At the PBEsol+DMFT level, a Hf atom occupying a W lattice site (site 2 of 2) in hexagonal W$_4$Mo$_3$C$_7$ in P$\bar{6}$m2, No. 187 (25% Hf) shows a maximum long-time d-shell magnetic moment in the paramagnetic phase of 0.000 μ_B and a maximum equal-time d-shell moment of 1.706 μ_B.